First-principles data

crystal & space group & method & B0 [GPa] \\
\hline
Zr6C5As2 & P-3m1 & r²SCAN & 189 \\
SnHPO3 & C2/m & r²SCAN & 13 \\
Ca9Sb2Te6 & P-31m & r2SCAN+rVV10 & 34 \\
Ru4Ir6Sb11Te9 & P1 & r2SCAN+rVV10 & 130 \\